First-principles data

At the GW (G0W0@PBE) level, trigonal ScAlN₂ in #156 shows a computed smallest valence-to-conduction band gap at the same k-point of 4.477 eV.
According to rev-vdW-DF2, trigonal Ga₄TeSe₃ in #164 (ordered, space group P3̄m1, 0% unlike pairs) has a V/N of 26.4 A^3/atom.
According to DFT-PBE, AuCrTe2 in P-3m1 (+2% biaxial strain in the (11-20) plane, other dimensions held) has an avg. NN distance rNN of 2.880 Å, a smallest first-neighbour distance of tellurium of 2.837 Å and a maximum distance from Te to its first-shell neighbors of 3.051 Å.
At the PW91 level, a sheet of Ge2SbAlS5 shows a computed band-gap energy of 0.65 eV.
At the revTPSS level, tetragonal SrAl₂PbO₆ in #123 shows a V/N of 10.8 A^3/atom.
According to MACE-MPA-0 (machine-learned potential), rhombohedral Fe₆TeSe₅ in #155 (remark: doubtful: it relaxed to a cell whose proportions differ from the given one's by over 8%) has a bulk modulus B0 of 49 GPa.
According to DFT-PBEsol, rhombohedral InBGaAl₂As₅ in #160 (at the lattice parameters of InBGaAl₂P₅) has an avg. NN distance rNN of 2.278 Å and a mean distance between the As site and its first-shell neighbors of 2.336 Å.
According to PBE+U, orthorhombic Sr₂GdMn₃O₇ in #47 has a formation energy from the elements of -2.64 eV atom⁻¹.
According to DFT-PBEsol, β-InGaO₃ (uniaxially strained by -1% along [010]) has a ΔE vs. the undeformed cell of 0.846 meV/atom and a σ (uniaxial, tension positive) of -2.214 GPa.
According to DFT (r2SCAN), tetragonal Cr₂Mn₂C in #123 has a DOS within ~0.2 eV of EF of 1.081 states/eV per atom.
At the PET-OMat-S (machine-learned potential) level, Sb3B5N8 in P3m1 (remark: doubtful: it includes the strain energy of another functional's geometry) shows a formation energy from the elements of 0.17 eV atom⁻¹.
At the revPBE+D3(BJ) level, zinc-blende ZnS in F-43m (+2% uniaxial strain along [111], other dimensions held) shows a ΔE vs. the undeformed cell of 3.543 meV/atom and a σ (uniaxial, tension positive) of 2.840 GPa.
At the PET-OMat-S (machine-learned potential) level, rhombohedral SnSi₅C₆ in #146 shows a formation energy from the elements of -0.04 eV atom⁻¹.
At the r²SCAN+rVV10 level, orthorhombic Co₄Ni₃Cu in #47 (uniaxially strained by +3% along [010]) shows a net magnetic moment μ of 1.19 μ_B/atom.
According to DFT (r2SCAN), fluorite-type purple plague (+1% [111] uniaxial strain, lateral dimensions fixed) (remark: without LO-TO splitting) has a highest Γ-point phonon frequency of 259 1/cm.
According to DFT-PBE, trigonal CuZnO₂ in #156 (at the lattice parameters of CdZnO₂) (remark: doubtful: a control may not isolate what it is meant to, or may not be quite as described) has a computed band-gap energy of 0.00 eV.
At the DFT-PBE level, LaScIn6 in P4/mmm (+3.6% biaxial strain in the (001) plane) shows a DOS within ~0.2 eV of EF of 0.558 states/eV per atom.
According to DFT (LDA), Mo2Se3Te in Pmm2 (remark: doubtful) has an electron effective mass of 0.74 m_e.
According to vdW-DF-cx, tetragonal CuPbO₂ in #99 (remark: doubtful: it relaxed to a cell whose proportions differ from the given one's by over 8%) has a V/N of 13.6 A^3/atom.
At the DFT-PBEsol level, a two-dimensional structure of PbSn₃O₄ (remark: doubtful) shows a VBM depth below vacuum of 4.67 eV.
At the DFT (r2SCAN) level, MoPtNi in Imm2 (remark: doubtful: it includes the strain energy of another functional's geometry) shows a formation energy from the elements of -0.22 eV atom⁻¹.
At the SevenNet-l3i5 (machine-learned potential) level, RuCo2Si6 in P-3m1 shows a V/N of 13.5 A^3/atom.
According to PET-OMat-S (machine-learned potential), a two-dimensional structure of FeS (iron(II) sulfide) (remark: without LO-TO splitting) has a highest Γ-point phonon frequency of 407 1/cm.
At the DFT-PBE level, monoclinic Y₄As₃F₃ in #10 shows a bulk modulus B0 of 66 GPa.
According to MACE-MPA-0 (machine-learned potential), orthorhombic NbPS in #71 (uniaxially strained by +1.5% along [100]) has a ΔE vs. the undeformed cell of 1.469 meV/atom and a σ (uniaxial, tension positive) of 1.923 GPa.
According to DFT-PBE, tetragonal CaReSbBi in #139 (remark: without LO-TO splitting) has a highest Γ-point phonon frequency of 173 1/cm.
At the revPBE level, cubic MnCoS in #215 shows a DOS within ~0.4 eV of EF of 0.756 states/eV per atom, a spin polarization near EF of 37.19 % and a maximum site-projected spin moment of 3.405 μ_B.
At the DFT-PBEsol level, monoclinic Y₃In₂Al₂GaN₈ in #8 (uniaxially strained by -2.4% along [100]) shows a hole effective mass (harmonic mean over directions) of 0.741 m_e, a ΔE vs. the undeformed cell of 6.074 meV/atom and a σ (uniaxial, tension positive) of -6.834 GPa.
At the DFT-PBEsol level, orthorhombic HfTiO₄ (hafnium titanate) in #65 shows a mass per unit volume of 7.014 g/cm³, an avg. NN distance rNN of 1.986 Å, a unit-cell edge length a of 6.641 Å, a cell length b of 6.687 Å, a c of 3.096 Å and a ⟨d⟩ from the Hf site to its 6 NNs of 2.073 Å. In the lab, HfTiO4 (Pbcn) shows a density of 7.21 g/cm³.
At the r²SCAN+SOC level, double perovskite Cs₂LiLuCl₆ (external pressure of 1.5 GPa) shows a V/N of 26.7 A^3/atom.
At the DFT-PBEsol level, EuGaAl3 in I-4m2 (-2% biaxial strain in the (001) plane) shows a unit-cell edge length a of 4.226 Å, a c of 11.10 Å, a mass per unit volume of 5.071 g/cm³, an avg. NN distance rNN of 2.693 Å, a smallest first-neighbour distance of aluminum of 2.510 Å and a maximum distance from Al to its first-shell neighbors of 2.603 Å.
According to DFT-PBEsol, κ-Fe3AlC in Pm-3m has a DOS within ~0.2 eV of EF of 0.981 states/eV per atom, a spin polarization near EF of -53.43 %, a VRH shear modulus G of 105.3 GPa, a Hill-averaged Young's modulus of 275.2 GPa, a c44 of 69.80 GPa and a maximum site-projected spin moment of 1.057 μ_B.